Simulation summary

Electrons in Cs2RbYF6 (Fm-3m) was studied in r2SCAN + SOC, where its highest power factor over relaxation time (300 K) equals 2.9 ×10¹⁰ W/(m K² s), its highest power factor over relaxation time (600 K) equals 8.0 ×10¹⁰ W/(m K² s) and its highest power factor over relaxation time (900 K) equals 14 ×10¹⁰ W/(m K² s).
NiU<sub>2</sub>O<sub>6</sub> (P321, no. 150) was studied in r2SCAN+U, where its mean on site force constant (Ni) equals 174 N/m, its mean on site force constant (U) equals 427 N/m and its mean on site force constant (O) equals 152 N/m.